Computed values

formula, symmetry, theory, electron effective mass [m_e]
Ca1 S4 W1, "I4_1/a, tetragonal", DFT-PBEsol, 0.87